DFT results

* (0001)-oriented wurtzite GaN between shorted (110)-oriented vanadium electrodes, thickness 8 cation planes, bcc V lattice-matched to the film, single-domain: r²SCAN+rVV10 (remark: not checked against measurements; an interface reacted; a band edge is near the Fermi level in r2SCAN+rVV10, so carriers may spill into the film) polarisation along the film normal at mid-thickness as a proportion of its bulk value 102 %
* MFM capacitor at V = 0 (film: Pca21 Hf$_{0.5}$Zr$_{0.5}$O$_2$ (001), both electrodes: TiN (111) with Ti termination), 8 cation planes thick, ordered alloy, rock-salt TiN strained to fit the film, abrupt single-domain model, polarization counted from cubic fluorite, with Zr in place of all the outermost cations at its top interface, polarized away from the top interface: r²SCAN+rVV10 (remark: not checked against measurements; the film became distorted at an interface) polarisation along the film normal at mid-thickness as a proportion of its bulk value 89 %
* polar Pca2_1 HfO$_2$(001) slab between the (110) faces of two tungsten electrodes shorted together, 8 cation planes thick, bcc W strained to fit the film, abrupt single-domain model, polarization counted from cubic fluorite, with 1/2 O removed for each outermost cation at its top interface, polarized away from the top interface: r²SCAN+rVV10 (remark: not checked against measurements) polarisation along the film normal at mid-thickness as a proportion of its bulk value 107 %
* a shorted capacitor of wurtzite Al0.67Sc0.33N (0001) between Pt(111) electrodes, 8 cation planes thick, ordered alloy with zigzag chains of the rarer cation, fcc Pt strained to fit the film, abrupt single-domain model, with 1 N removed and 1 O added for each outermost cation at its top interface, polarized toward the top interface: r²SCAN+rVV10 (remark: not checked against measurements; a band edge is near the Fermi level in r2SCAN+rVV10, so carriers may spill into the film) polarisation along the film normal at mid-thickness as a proportion of its bulk value 88 %
* a shorted capacitor of wurtzite Zn0.67Mg0.33O (0001) between Mo-ended MoN(0001) electrodes, 8 cation planes thick, ordered alloy with zigzag chains of the rarer cation, NiAs-type MoN strained to fit the film, single domain: r²SCAN+rVV10 (remark: not checked against measurements; an interface reacted; carriers spilled into the film in r2SCAN+rVV10, so barriers and fields reflect a pinned band edge, not the interface) polarisation along the film normal at mid-thickness as a proportion of its bulk value 99 %
* short-circuited Pt/PbTiO$_3$/Pt heterostructure (tetragonal P4mm film, all layers (001)-oriented), 17 cation planes, PbO-terminated, fcc Pt strained to the film, abrupt single-domain model, Ba in place of all the outermost cations at the top interface, polarized away from the top interface: r²SCAN+rVV10 (remark: not checked against measurements) polarisation along the film normal at mid-thickness as a proportion of its bulk value 93 %